bixbyite In2O3 (Ia-3), Al on In's site next to Mg on In's site, charge 0, spin 1/2, on the In site with 6 O at a mean 2.18 Å and the In site with 6 O at a mean 2.19 Å, about C1 symmetry, nucleus: In with 6 O at 2.12 to 2.26 Å, 2.26 Å from the atom with the most spin by r2SCAN on HSE06 geometries (remark: a lower, rearranged state exists) => NQCC of ¹¹⁵In -156 MHz, atomic spin population (Voronoi partitioning) -0.007 electrons